{"formula": "Cd5HgS4Se2", "sg": "C2", "xc": "rVV10", "avg. distance from Hg to its 2 NNs [Å]": 2.450, "avg. distance from Cd to its 2 NNs [Å]": 2.589}